Crystal & System & Theory & Remark & log10 of the ratio of the uptake rate on Ru(0001) to that on HfO2 at 150 °C & log10 of the ratio of the uptake rate on Ru(0001) to that on HfO2 at 250 °C & log10 of the ratio of the uptake rate on Ru(0001) to that on HfO2 at 350 °C \\
\hline
clean Ru(0001) compared with amorphous HfO2 with an OH density of 6.7 nm⁻² & initial uptake of tetrakis(dimethylamido)hafnium after the inhibitor N,N-dimethylaniline (100 Pa; a full layer wherever it stays), precursor at 10 Pa & transition-state theory on optB88-vdW//r²SCAN+rVV10 (no better than guessing on published processes) & r2SCAN+rVV10 missed its lab check on sticking probabilities; first steps on ideal surfaces, not a film's selectivity; one patch of a glass that a learned potential made; this approach missed its lab check on selectivity; uptake on Ru(0001) may be too high & -16.4 & -15.3 & -14.5 \\